Simulation summary

PBEsol run on Sr2MgB2O6 (C2/m) finished: ΔEf = -2.9 eV/atom